{"compound": "Ti→Al substitution (Ti in place of Al) at the Σ3 (111)[1-10] symmetric tilt GB in CsCl-structure RuAl", "system": "substituting on the most compressed Al site, one solute atom per 0.62 nm²", "method": "r2SCAN", "remark": "not checked against measurements", "solute segregation energy, referenced to a substitutional site in bulk RuAl (negative values favour segregation) [eV]": 0.27}